Computed values

| crystal | symmetry | case | functional | remark | largest single-site spin moment (m_max) [Bohr magnetons] |
|---|---|---|---|---|---|
| triclinic bismuth tantalate | - | carbon-for-oxygen substitution (site 2 of 8), 3.12% C doping | r2SCAN | doubtful: two programs disagree under PBEsol | 1.127 |
| Li2MnBr4 | Cmmm | - | LDA | - | 4.602 |
| Gd2Bi2S3O3 | Cm | - | LC-ωPBE | - | 6.809 |
| lanthanum ferrite (LaFeO3) | Pnma | bromine-for-oxygen substitution (5-fold site), 1 out of 24 | HISS | - | 4.194 |
| Rb2MgMnF6 | P4/mmm | - | HSE06 | not the ground state | 4.232 |
| Cs2K2OsO4(010) surface | C2/m | 9.6 Å thick film | PBEsol | - | 1.016 |
| KCoCl3(10-10) surface | P6_3/mmc | 11.8 Å thick film | HSE06 | - | 2.711 |
| wolframite-type magnesium tungstate | - | yttrium-for-magnesium substitution, 1 out of 4 | PBEsol | doubtful: differences from other cells or methods may come from unequal k-meshes, smearings or other settings | 0.200 |